| Formula | Case | Method | Remark | Result |
|---|---|---|---|---|
| atomic H adsorbed on Rh(111) | - | rev-vdW-DF2 | this method missed its lab check | formation energy (against H2(g)) -0.52 eV |
| CHCHCHCHC(CH)O adsorbed on Ir(211) | - | rev-vdW-DF2 | this method missed its lab check | formation energy (against CH4(g), H2O(g) and H2(g)) 4.71 eV |
| CHCCHCHC adsorbed on Ru(10-11) | - | RPBE//rev-vdW-DF2 | the same calculation in rev-vdW-DF2 missed its lab check | formation energy (against CH4(g) and H2(g)) 5.61 eV |
| CH<sub>2</sub>N/Mo<sub>5</sub>Si<sub>3</sub>(110) (Si-terminated) | - | rev-vdW-DF2 | this method missed its lab check | formation energy (against CH4(g), NH3(g) and H2(g)) 0.60 eV |
| NH<sub>2</sub>/Mo(110) with 1.1 preadsorbed C6H5C2H5 per nm² | 1.75 nm² cell, PhEt: ethylbenzene | rev-vdW-DF2 | this method missed its lab check on clean surfaces | formation energy (against NH3(g) and H2(g)) -1.20 eV |
| SiH2 adsorbed on W(110) | - | RPBE//rev-vdW-DF2 | the same calculation in rev-vdW-DF2 missed its lab check | formation energy (against SiH4(g) and H2(g)) -1.59 eV |
| SiN(CH3)2 adsorbed on Si-terminated hexagonal MoSi2(10-11) | - | RPBE//rev-vdW-DF2 | the same calculation in rev-vdW-DF2 missed its lab check | formation energy (against CH4(g), NH3(g), SiH4(g) and H2(g)) 1.34 eV |
| interstitial H near the orthorhombic Hf<sub>0.5</sub>Zr<sub>0.5</sub>O<sub>2</sub>(100)/amorphous SiO<sub>2</sub> interface | 1.4 Å into the amorphous SiO2 from interface 2, bonded to 1 O at charge +1, bonded to 1 Hf + 1 Zr at charge -1, Fermi level at the VBM of orthorhombic Hf0.5Zr0.5O2, against H2 molecules | r²SCAN | one site in one model; not checked against measurements | formation energy (charge +1) -3.15 eV |
| interstitial O in amorphous InGaZnO4 (cooled at 3 K/ps) | at a site where it rests at charge 0 as a peroxide ion, with O bonded to Ga at 1.93 Å, Ga at 1.94 Å, and O bonded to In at 2.25 Å, Zn at 2.38 Å, Fermi level at the conduction band minimum, against ½O2 | DD-PBE0 | a learned potential made the glass; not checked against measurements, and a related check on crystals missed; a single hole may be bound too weakly; one site in one model | formation energy (charge -1) 0.10 eV |
| HfI adsorbed on Si-terminated HfSi(210) (axes b < c < a) | - | rev-vdW-DF2 | this method missed its lab check | formation energy (against Hf(s), HI(g) and H2(g)) -1.33 eV |
| Al(Me-amd)Cl adsorbed on Al/Rh-terminated RhAl(110) | Me-amd: N,N'-dimethylacetamidinate | r²SCAN+rVV10//rev-vdW-DF2 | the same calculation in rev-vdW-DF2 missed its lab check | formation energy (against Al(s), CH4(g), NH3(g), HCl(g) and H2(g)) 0.64 eV |
| F occupying the oxygen site in amorphous 1:2:1 In-Ga-Zn oxide | n-type limit (E<sub>F</sub> at the CBM), ½F<sub>2</sub> and ½O<sub>2</sub> reservoirs, O site with pre-defect bonds Ga–O 1.95 and 1.98 Å, Zn–O 2.03 Å, In–O 2.16 Å | HISS | a learned potential made the glass; not checked against measurements; one site in one model; includes a lasting rearrangement of the glass | formation energy (charge +1) -0.43 eV |
| SiCl2SiCl3 adsorbed on Si-terminated ZrSi2(021) (axes c < a < b) | - | rev-vdW-DF2 | this method missed its lab check | formation energy (against HCl(g), SiH4(g) and H2(g)) -5.29 eV |
| SiFI₂* on Si-terminated t-WSi₂(112) | - | RPBE//rev-vdW-DF2 | the same calculation in rev-vdW-DF2 missed its lab check; the surface itself rearranges; some starts fell apart, so it may be short-lived | formation energy (against HF(g), SiH4(g), HI(g) and H2(g)) -2.74 eV |
| interstitial N<sub>2</sub> molecule in amorphous In-Ga-Zn oxide (In:Ga:Zn = 3:2:1) | next to a void, where at charge 0 it settles as molecular N<sub>2</sub>, one N forming a 2.43 Å bond to Zn and the other lacking metal bonds, Fermi level at the bottom of the conduction band, N<sub>2</sub> gas as the reference state | DD-PBE0 | a learned potential made the glass; not checked against measurements; without dispersion; one site in one model | formation energy (charge 0) 1.53 eV |
| near-interface oxygen vacancy in a-SiO<sub>2</sub>/a-InGaZnO<sub>4</sub> | interface 1, depth 2.2 Å into a-InGaZnO<sub>4</sub>, CN(Ga) = 1, CN(In) = 1, CN(Zn) = 1, Fermi energy at the a-InGaZnO<sub>4</sub> VBM, molecular O<sub>2</sub> as reference | HISS | one site in one model; a lower structure may be missing; not checked against measurements | formation energy (charge +2) -2.42 eV |
| N dopant at the O site of amorphous Ga-Zn-O with cation ratio Ga:Zn = 1:5 | O site, original bond lengths 1.81 Å (Ga), 1.86 Å (Zn), 1.92 Å (Zn), Fermi energy at the CBM, relative to ½N<sub>2</sub> and ½O<sub>2</sub> | HSE | a learned potential made the glass; not checked against measurements, and a related check on crystals missed; one site in one model | formation energy (charge -1) 3.93 eV |
| CH<sub>3</sub>C(CH<sub>2</sub>)N/NiSi<sub>2</sub>(111) (Si-terminated) | - | optB88-vdW//rev-vdW-DF2 | the same calculation in rev-vdW-DF2 missed its lab check | formation energy (against CH4(g), NH3(g) and H2(g)) 2.43 eV |
| CH<sub>3</sub>C(C)NC(CH<sub>3</sub>)NC(CH<sub>2</sub>)CH<sub>2</sub> adsorbate on Cu(111) | - | optB88-vdW//rev-vdW-DF2 | the same calculation in rev-vdW-DF2 missed its lab check | formation energy (against CH4(g), NH3(g) and H2(g)) 10.31 eV |
| Cp adsorbed on Ni/Si-terminated NiSi(111) | - | optB88-vdW//rev-vdW-DF2 | the same calculation in rev-vdW-DF2 missed its lab check | formation energy (against CH4(g) and H2(g)) 4.32 eV |
| an interstitial H2 molecule in amorphous Ga-Zn oxide (Ga:Zn = 1:2) | mean over sites beside voids, Fermi level at the conduction band minimum, against H2 gas | r²SCAN | a learned potential made the glass; not checked against measurements | formation energy (charge 0, where H2 stays whole) -0.03 eV |
| Ta(CH<sub>3</sub>)<sub>2</sub>NCl<sub>2</sub> adsorbed on (10-11)-oriented ε-TaN terminated by nitrogen atoms | - | r²SCAN+rVV10//rev-vdW-DF2 | the same calculation in rev-vdW-DF2 missed its lab check; some starts fell apart, so it may be short-lived | formation energy (against Ta(s), CH4(g), HCl(g), NH3(g) and H2(g)) -4.94 eV |
| interstitial O<sub>2</sub> molecule in amorphous In-Ga-Zn oxide (In:Ga:Zn = 4:1:1) | for E<sub>F</sub> at the CB minimum and a reservoir of O<sub>2</sub> gas, at the edge of a void where it settles at charge 0 as triplet O<sub>2</sub>, one O having zero metal coordination and its partner attached to In at 2.48 Å | HISS | a learned potential made the glass; not checked against measurements, and a related check on crystals missed; without dispersion; one site in one model; includes a lasting rearrangement of the glass | formation energy (charge -1) 0.37 eV; formation energy (charge -2) -0.37 eV |
| CH<sub>3</sub>CCHC(CH<sub>3</sub>)O* on Al-terminated θ-CuAl<sub>2</sub>(001) | - | RPBE//rev-vdW-DF2 | the same calculation in rev-vdW-DF2 missed its lab check | formation energy (against CH4(g), H2O(g) and H2(g)) 5.09 eV |